Relaxed structures from a DFT study of Si on P's site at the In core of the perfect 60° dislocation in InP (F-43m)

They can include metastable forms and reference structures, such as a clean host or a free molecule. Learned potentials proposed many of the starting structures, and made any amorphous part.

The defect in the dipole's cell (In288P287Si, charge +1), relaxed in r2SCAN:
576
Lattice="19.6787 -20.5315 -0.9592 23.5939 20.5315 0.4259 0 0 16.707" pbc="T T T"
P 23.952 -3.835 -0.069
In 19.061 -2.968 -0.072
In 26.361 -2.981 -0.065
P 16.718 -3.868 0.04
P 21.722 -7.246 0.123
P 29.087 -7.205 0.131
In 24.127 -6.399 0.088
P 31.565 -3.604 0.071
P 21.502 -17.535 0.22
In 23.966 -16.658 0.209
P 24.133 -14.091 0.228
In 26.581 -13.263 0.229
P 26.64 -10.676 0.19
In 21.785 -9.807 0.204
In 29.076 -9.82 0.211
In 16.915 -6.403 0.211
In 31.514 -6.26 0.183
P 11.413 -0.617 0.239
In 16.813 -16.664 0.294
In 19.352 -13.229 0.275
P 19.385 -10.674 0.268
P 16.953 -14.112 0.355
In 14.632 -9.819 0.412
P 14.556 -7.294 0.419
In 34.163 -2.933 0.401
In 12.056 -3.069 0.464
P 12.249 -10.675 0.554
P 42.089 -0.461 0.589
In 9.823 -6.6 0.653
In 37.471 0.447 0.702
P 7.407 -7.316 0.777
P 9.796 -4.114 0.812
P 34.949 -0.431 0.839
P 37.998 2.969 0.802
In 5.34 -2.927 0.941
In 35.867 7.348 0.924
P 33.445 6.631 1.034
P 6.016 -0.442 1.149
In 1.284 0.467 1.112
P 31.124 3.169 1.113
In 33.434 4.139 1.053
In 28.681 7.337 1.148
In 31.014 10.703 1.117
In 8.556 0.388 1.169
P 9.207 2.898 1.196
P 28.627 9.864 1.202
In 11.796 3.598 1.275
In 26.479 3.863 1.325
P 11.774 6.243 1.253
P 26.333 6.41 1.287
In 14.191 7.192 1.316
P 14.21 9.808 1.254
P 21.487 9.81 1.341
In 16.645 10.656 1.326
In 23.884 10.689 1.307
P 16.721 13.242 1.334
In 26.337 14.153 1.305
P 16.869 2.953 1.433
P 24.137 2.953 1.44
P 19.124 6.385 1.374
In 21.526 7.247 1.361
P 23.944 13.247 1.354
In 19.162 14.089 1.372
P 19.375 16.661 1.44
P 26.528 16.702 1.406
In 21.838 17.543 1.45
P 14.927 -0.55 1.461
In 19.276 3.82 1.456
In 17.273 0.403 1.618
In 24.591 0.421 1.641
P 22.214 -0.457 1.688
P 29.372 -0.432 1.678
P 20.293 -3.841 2.036
In 22.675 -2.985 1.992
P 27.69 -3.81 2.057
In 15.503 -2.996 2.11
In 30.13 -2.916 2.103
In 31.419 0.875 2.149
P 25.378 -7.245 2.187
In 20.496 -6.391 2.205
In 27.8 -6.39 2.202
In 20.358 -16.654 2.318
In 22.943 -13.229 2.318
P 22.993 -10.664 2.292
P 30.277 -10.735 2.313
In 25.416 -9.82 2.272
P 18.117 -7.263 2.298
P 32.728 -7.18 2.298
P 17.934 -17.565 2.368
P 20.525 -14.097 2.356
In 18.198 -9.808 2.361
In 15.817 -13.212 2.454
P 15.813 -10.677 2.486
In 13.363 -6.458 2.521
In 35.195 -6.401 2.456
P 13.22 -3.94 2.53
P 35.371 -3.813 2.507
In 37.889 -3.01 2.584
In 11.051 -9.879 2.658
P 11.015 -7.376 2.725
In 41.013 0.439 2.704
P 38.563 -0.502 2.75
In 6.276 -6.427 2.882
In 8.764 -3.165 2.928
In 36.975 3.951 2.91
P 6.36 -3.895 3.011
In 34.034 0.725 2.964
P 37.022 6.472 2.986
P 34.583 3.192 3.061
In 32.251 7.418 3.136
P 2.41 -0.425 3.201
In 4.889 0.466 3.231
In 29.91 4.076 3.171
P 29.869 6.578 3.25
P 32.218 9.923 3.196
P 9.513 -0.724 3.289
P 5.467 2.993 3.256
In 7.983 3.794 3.28
P 8.101 6.378 3.282
In 10.569 7.174 3.328
In 13.005 10.725 3.326
In 27.447 10.725 3.302
In 13.559 0.258 3.426
P 13.143 2.839 3.385
P 27.657 3.004 3.433
P 15.459 6.36 3.419
P 22.748 6.39 3.448
In 25.126 7.275 3.379
P 17.865 9.802 3.419
P 25.072 9.825 3.387
In 20.283 10.664 3.432
P 27.476 13.263 3.378
In 15.564 3.774 3.492
In 22.914 3.834 3.519
In 17.882 7.224 3.456
P 20.355 13.233 3.46
In 22.772 14.111 3.451
P 22.987 16.672 3.533
In 25.412 17.589 3.506
P 20.534 2.964 3.561
P 18.564 -0.454 3.744
In 20.942 0.422 3.742
In 28.073 0.485 3.705
P 25.764 -0.484 3.797
P 23.939 -3.851 4.106
In 19.059 -2.97 4.104
In 26.349 -3 4.105
P 16.716 -3.871 4.215
P 21.715 -7.254 4.299
P 29.09 -7.202 4.308
In 24.12 -6.411 4.263
P 31.575 -3.588 4.257
P 21.508 -17.534 4.401
In 23.97 -16.657 4.388
P 24.135 -14.091 4.406
In 26.583 -13.262 4.407
In 19.352 -13.232 4.45
P 19.382 -10.678 4.444
P 26.642 -10.675 4.367
In 21.782 -9.813 4.379
In 29.078 -9.818 4.389
In 16.913 -6.407 4.386
In 31.516 -6.249 4.362
P 11.413 -0.614 4.416
In 16.822 -16.667 4.469
P 16.955 -14.116 4.529
In 14.629 -9.826 4.585
P 14.554 -7.299 4.594
In 12.057 -3.066 4.641
In 34.185 -2.914 4.597
P 12.249 -10.688 4.726
In 9.822 -6.595 4.83
P 42.109 -0.465 4.794
In 37.475 0.445 4.838
P 35.023 -0.443 4.933
P 7.405 -7.305 4.955
P 9.797 -4.11 4.989
P 38.017 2.961 4.973
In 5.338 -2.926 5.119
In 35.864 7.332 5.086
P 31.093 3.217 5.242
In 33.448 4.105 5.152
P 33.445 6.604 5.197
P 6.01 -0.44 5.328
In 8.552 0.389 5.346
In 1.296 0.467 5.303
In 28.653 7.375 5.348
In 31.009 10.717 5.295
P 9.206 2.899 5.373
P 11.775 6.245 5.428
P 14.211 9.811 5.428
P 28.617 9.894 5.388
In 11.796 3.598 5.451
In 26.45 3.877 5.513
P 26.317 6.421 5.471
In 14.192 7.194 5.491
In 21.531 7.246 5.538
P 21.489 9.811 5.519
In 16.644 10.662 5.501
In 23.887 10.689 5.485
P 23.944 13.249 5.532
P 16.719 13.252 5.509
In 26.338 14.15 5.482
P 14.932 -0.55 5.637
P 16.873 2.952 5.61
P 24.115 2.955 5.627
In 19.282 3.818 5.637
P 19.128 6.383 5.552
In 19.164 14.087 5.556
P 19.379 16.654 5.634
P 26.524 16.702 5.585
In 21.84 17.543 5.633
P 29.321 -0.435 5.831
In 17.28 0.402 5.794
P 22.167 -0.469 5.877
In 24.525 0.422 5.85
In 31.402 0.869 6.125
P 20.285 -3.849 6.213
P 27.676 -3.816 6.232
In 22.667 -2.993 6.166
In 15.504 -2.996 6.286
In 30.11 -2.912 6.268
In 25.413 -9.825 6.448
P 25.373 -7.251 6.363
In 20.491 -6.398 6.381
In 27.795 -6.396 6.377
P 17.936 -17.569 6.548
In 20.357 -16.656 6.496
P 20.523 -14.099 6.532
In 22.942 -13.232 6.495
P 22.991 -10.667 6.469
P 30.276 -10.739 6.49
In 18.194 -9.813 6.536
P 18.112 -7.268 6.475
P 32.728 -7.185 6.473
In 15.812 -13.218 6.625
In 35.194 -6.405 6.637
P 15.81 -10.683 6.66
In 13.364 -6.458 6.695
P 13.221 -3.94 6.705
P 35.367 -3.818 6.703
In 11.051 -9.881 6.827
In 37.882 -3.002 6.77
P 11.016 -7.377 6.898
P 38.53 -0.489 6.931
In 40.988 0.438 6.89
In 34 0.693 6.994
In 6.277 -6.424 7.062
In 8.764 -3.163 7.105
In 36.958 3.939 7.062
P 6.361 -3.893 7.188
P 34.568 3.164 7.193
P 37.017 6.462 7.153
In 29.895 4.081 7.322
In 32.25 7.419 7.287
P 2.406 -0.426 7.396
In 4.887 0.465 7.417
P 5.465 2.992 7.437
P 29.867 6.583 7.422
P 32.217 9.923 7.364
P 9.515 -0.723 7.465
In 7.982 3.792 7.458
P 8.1 6.376 7.46
In 10.569 7.172 7.504
In 13.004 10.721 7.501
In 27.444 10.732 7.495
In 13.562 0.258 7.601
P 13.144 2.839 7.561
P 27.65 3.006 7.607
P 15.46 6.359 7.593
P 22.747 6.392 7.632
In 17.882 7.226 7.631
In 25.124 7.276 7.571
P 17.864 9.805 7.594
P 25.071 9.827 7.569
In 20.283 10.664 7.611
P 20.354 13.234 7.644
P 27.476 13.269 7.561
In 22.772 14.112 7.631
P 20.537 2.964 7.748
In 15.564 3.773 7.667
In 22.917 3.837 7.714
P 22.982 16.673 7.72
In 25.409 17.587 7.688
P 18.558 -0.455 7.931
In 20.933 0.422 7.94
In 28.064 0.488 7.871
P 25.755 -0.482 7.975
P 23.931 -3.854 8.281
In 19.059 -2.971 8.282
In 26.337 -3 8.279
In 24.116 -6.415 8.438
P 16.716 -3.871 8.393
P 31.551 -3.611 8.422
P 26.637 -10.681 8.544
P 21.711 -7.256 8.476
P 29.081 -7.213 8.483
In 31.506 -6.269 8.536
P 21.498 -17.537 8.584
In 16.813 -16.667 8.638
In 23.963 -16.661 8.568
P 24.13 -14.094 8.584
In 26.579 -13.268 8.584
In 19.348 -13.233 8.625
P 19.379 -10.679 8.62
In 21.779 -9.815 8.555
In 29.074 -9.828 8.566
In 16.914 -6.406 8.563
P 11.415 -0.615 8.59
P 16.95 -14.115 8.703
In 14.632 -9.822 8.759
P 14.555 -7.297 8.77
In 12.058 -3.067 8.817
In 34.142 -2.949 8.786
P 12.25 -10.68 8.898
In 9.824 -6.597 9.005
P 42.068 -0.459 8.993
P 34.917 -0.436 9.043
In 37.416 0.454 9.006
P 7.407 -7.31 9.131
P 38.003 2.963 9.137
P 9.798 -4.112 9.164
In 35.868 7.343 9.247
In 5.341 -2.928 9.297
In 33.457 4.137 9.256
P 31.105 3.252 9.387
P 33.446 6.629 9.356
P 6.018 -0.443 9.506
In 8.557 0.388 9.523
In 1.27 0.466 9.49
In 28.666 7.359 9.536
In 31.013 10.71 9.47
P 9.207 2.897 9.55
In 11.796 3.596 9.627
P 11.774 6.242 9.604
P 14.211 9.804 9.601
P 28.623 9.882 9.571
In 26.485 3.869 9.713
P 19.125 6.385 9.729
P 26.327 6.414 9.656
In 14.192 7.189 9.665
In 21.527 7.246 9.719
P 21.489 9.809 9.697
In 16.644 10.66 9.677
In 23.885 10.689 9.665
P 16.716 13.248 9.689
P 23.945 13.247 9.709
In 19.158 14.094 9.737
In 26.339 14.15 9.664
P 14.929 -0.55 9.816
P 16.87 2.952 9.789
P 24.14 2.958 9.816
In 19.277 3.819 9.817
P 19.36 16.666 9.828
P 26.529 16.7 9.762
In 21.825 17.545 9.818
P 29.321 -0.458 9.975
In 17.274 0.403 9.977
In 24.559 0.426 10.049
P 22.192 -0.46 10.067
In 22.671 -2.988 10.347
In 31.354 0.915 10.253
P 20.29 -3.844 10.391
P 27.662 -3.825 10.404
In 30.095 -2.945 10.436
P 25.366 -7.255 10.539
In 15.505 -2.996 10.463
P 22.985 -10.67 10.645
In 25.408 -9.83 10.624
P 32.723 -7.205 10.643
In 20.494 -6.394 10.559
In 27.787 -6.406 10.551
P 17.906 -17.568 10.73
In 20.339 -16.658 10.675
P 20.514 -14.101 10.71
In 22.935 -13.235 10.672
P 30.272 -10.746 10.667
In 18.197 -9.808 10.713
P 18.115 -7.263 10.652
In 15.817 -13.207 10.798
P 15.812 -10.674 10.837
In 35.184 -6.408 10.814
In 13.365 -6.458 10.872
P 13.221 -3.94 10.883
P 35.324 -3.821 10.9
In 11.056 -9.88 11.003
In 37.835 -3 10.959
P 11.017 -7.377 11.075
P 38.406 -0.462 11.145
In 40.919 0.444 11.083
In 34.065 0.794 11.093
In 6.279 -6.431 11.239
In 36.974 3.969 11.221
In 8.766 -3.167 11.282
P 34.564 3.245 11.33
P 37.018 6.486 11.324
P 6.363 -3.899 11.365
In 29.977 4.055 11.543
In 32.264 7.416 11.465
P 32.223 9.921 11.542
P 9.515 -0.726 11.642
P 2.411 -0.429 11.564
In 4.891 0.464 11.589
P 5.465 2.99 11.613
In 7.982 3.79 11.635
P 8.098 6.373 11.637
P 29.889 6.56 11.609
P 13.141 2.837 11.738
In 10.567 7.166 11.681
In 25.126 7.278 11.747
P 25.073 9.827 11.746
In 13.003 10.707 11.674
In 27.449 10.724 11.675
P 27.479 13.262 11.739
In 13.558 0.256 11.779
P 27.717 2.983 11.792
In 15.561 3.773 11.845
P 15.457 6.359 11.772
P 22.748 6.392 11.809
In 17.878 7.224 11.808
P 17.862 9.802 11.77
In 20.281 10.661 11.786
P 20.356 13.23 11.815
In 22.773 14.108 11.806
P 20.537 2.966 11.924
In 22.918 3.837 11.89
P 22.988 16.667 11.889
In 25.412 17.585 11.862
P 18.563 -0.452 12.109
In 20.939 0.425 12.12
In 28.159 0.455 12.092
P 25.823 -0.472 12.172
P 23.941 -3.846 12.461
In 19.061 -2.968 12.46
In 26.351 -2.999 12.465
In 24.121 -6.408 12.617
P 16.718 -3.868 12.571
P 31.498 -3.694 12.585
In 23.96 -16.662 12.742
P 26.628 -10.688 12.721
In 21.782 -9.811 12.733
In 29.064 -9.842 12.743
P 21.716 -7.251 12.654
P 29.061 -7.235 12.659
In 16.916 -6.403 12.741
In 31.486 -6.321 12.707
P 21.495 -17.538 12.755
In 16.808 -16.65 12.826
P 24.126 -14.096 12.76
In 26.575 -13.273 12.761
In 19.349 -13.227 12.803
P 19.381 -10.674 12.798
P 11.414 -0.617 12.769
P 16.946 -14.102 12.883
In 14.636 -9.817 12.938
P 14.557 -7.293 12.948
In 12.057 -3.069 12.994
In 34.028 -2.974 12.966
P 12.255 -10.673 13.077
P 42.077 -0.465 13.138
In 9.825 -6.6 13.183
In 37.321 0.55 13.226
P 7.409 -7.317 13.309
P 9.798 -4.115 13.342
Si 34.492 -0.413 13.321
P 37.969 3.024 13.336
In 33.484 4.156 13.443
In 35.883 7.351 13.432
In 5.342 -2.93 13.472
In 31.878 0.682 13.459
P 33.461 6.64 13.543
P 31.2 3.138 13.59
In 31.017 10.703 13.65
P 6.019 -0.445 13.68
In 8.557 0.387 13.699
In 1.275 0.466 13.651
P 9.207 2.896 13.727
In 28.679 7.344 13.716
P 28.629 9.868 13.748
In 11.795 3.596 13.805
P 11.773 6.242 13.782
P 26.332 6.413 13.825
In 14.19 7.191 13.845
P 14.208 9.806 13.782
In 23.884 10.688 13.841
In 26.339 14.15 13.838
In 26.492 3.868 13.856
P 19.123 6.385 13.905
In 21.525 7.247 13.892
P 21.487 9.81 13.872
In 16.642 10.657 13.853
P 16.717 13.244 13.86
P 23.946 13.246 13.885
In 19.16 14.085 13.905
P 26.53 16.699 13.937
P 14.928 -0.551 13.993
P 16.868 2.953 13.965
P 24.148 2.956 13.983
In 19.276 3.82 13.991
P 19.371 16.655 13.98
In 21.833 17.538 13.983
P 29.65 -0.394 14.137
P 22.207 -0.455 14.24
In 17.273 0.403 14.152
In 24.579 0.424 14.228
In 22.677 -2.984 14.525
P 20.295 -3.84 14.568
P 27.687 -3.8 14.59
In 15.504 -2.997 14.641
In 30.128 -2.925 14.614
P 25.378 -7.242 14.718
In 20.498 -6.389 14.736
In 27.801 -6.387 14.733
In 20.345 -16.655 14.848
In 22.938 -13.23 14.849
P 22.991 -10.663 14.823
P 30.274 -10.744 14.844
In 25.414 -9.819 14.803
P 18.118 -7.259 14.83
P 32.724 -7.196 14.828
P 17.914 -17.568 14.898
P 20.518 -14.097 14.886
In 18.201 -9.803 14.892
In 15.825 -13.198 14.988
P 15.816 -10.666 15.018
In 35.194 -6.417 14.99
P 35.352 -3.833 15.026
In 13.363 -6.46 15.051
P 13.22 -3.942 15.06
In 37.861 -3.006 15.105
In 11.052 -9.887 15.185
P 38.451 -0.471 15.249
In 40.947 0.441 15.222
P 11.015 -7.383 15.254
In 6.279 -6.431 15.414
P 6.362 -3.899 15.542
In 8.765 -3.167 15.459
In 34.424 0.866 15.524
In 36.972 3.999 15.457
P 37.021 6.51 15.521
P 34.53 3.331 15.592
P 2.413 -0.428 15.73
In 29.992 3.961 15.707
In 32.257 7.398 15.656
P 32.221 9.905 15.722
P 9.514 -0.726 15.819
In 4.892 0.464 15.762
P 5.466 2.991 15.786
In 7.982 3.791 15.811
P 8.099 6.374 15.813
P 29.903 6.489 15.765
In 27.447 10.727 15.843
P 13.141 2.838 15.915
P 27.698 2.991 15.946
P 15.456 6.36 15.949
In 10.567 7.168 15.859
In 25.125 7.273 15.916
P 17.862 9.803 15.947
P 25.073 9.824 15.92
In 13.003 10.714 15.858
P 27.478 13.264 15.913
In 13.557 0.257 15.956
In 15.56 3.774 16.022
P 22.747 6.393 15.981
In 17.878 7.225 15.984
In 20.28 10.661 15.962
P 20.355 13.23 15.989
In 22.772 14.109 15.98
In 25.413 17.586 16.035
P 20.538 2.966 16.094
In 22.918 3.839 16.052
P 22.989 16.668 16.062
In 28.277 0.504 16.184
P 18.561 -0.452 16.281
P 25.912 -0.448 16.306
In 20.937 0.424 16.286
